Simulation summary

GaBP2 (space group P-4m2), -1% uniaxial strain along [001] / PBEsol / volume 15.4 Å^3/atom
MgPbF6 (space group R-3), on the lattice of CdPbF6 / r2SCAN / lowest ω_opt(Γ) (< 0 if imaginary) 84.50 cm^-1 / average ε_∞ 2.179 / long-wavelength refractive index n_∞ averaged over polarisation directions 1.476 / birefringence (n_e − n_o) 0.023